We ran DFT-PBEsol on Zn3Si in Cmmm (on the lattice of Cu3Si) and found that its density of states within about 0.2 eV of the Fermi level is 0.263 states/eV per atom, its Drude plasma energy (mean over directions) is 11.80 eV and its resistivity times mean free path, ρλ (mean over directions) is 5.538 10⁻¹⁶ Ω m².
When Ti6Ge2Si in #189 is calculated with optPBE-vdW, the formation energy is -0.6 eV/atom.